First-principles data

Within PBEsol ΔSCF on r2SCAN+rVV10 geometries, a Cl atom (in Cl4Ta; bonded to Ta, and to Hf of the surface; Cl-Ta 2.49 Å, Cl-surface Hf 2.59 Å) of the adsorbed product of the step O-H* + TaCl5 → O-TaCl4* + HCl on hydroxylated m-HfO₂(1̄11) with terminal and bridging OH coverages of 2.3 and 2.3 nm⁻² (surface coverage 0.76 nm⁻²) (remark: not checked against measurements; the product may have lower forms) is found to have a Cl 2p3/2 chemical shift referenced to gas-phase TaCl₅, mean of 5 Cl bonded to Ta of -1.86 eV.

A Cl atom (bonded to Ta, and to Mg of the surface; one of 4 alike) of intact adsorbed TaCl5 on clean MgO(100) (surface coverage 0.71 nm⁻²) was studied in PBEsol ΔSCF on r2SCAN+rVV10 geometries (remark: not checked against measurements; a bond of the surface opens), where its Cl 2p3/2 chemical shift referenced to gas-phase TaCl₅, mean of 5 Cl bonded to Ta equals -2.36 eV.

Within HSE06 ΔSCF on r2SCAN+rVV10 geometries, a Cl atom (in Cl3Si; bonded to Si; Cl-Si 2.05 Å; one of 2 alike) of the adsorbed product of the step Si2Cl6 → SiCl3* + SiCl3* (SiCl3 = trichlorosilyl) on bare r-TiO₂(110) (rutile phase) (surface coverage 0.87 nm⁻²) (remark: not checked against measurements; the product may have lower forms) is found to have a Cl 2p3/2 binding energy shift relative to Cl bonded to Si in gas-phase Si₂Cl₆ of -2.03 eV.